Calculations on the (201) surface of TiNb4C4 (space group C2/m) with r²SCAN yield a surface formation energy of 2.32 J/m^2. With r²SCAN, we obtain for a D023 Pd3Tl(112) slab a surface formation energy of 1.30 J/m^2. Calculations on a SrPdGa3(110) slab (space group #63) with r²SCAN yield a surface formation energy of 0.94 J/m^2. Calculations on a Cd15Be8ZrO24(101) slab (space group #1) with r²SCAN yield a surface formation energy of 0.78 J/m^2.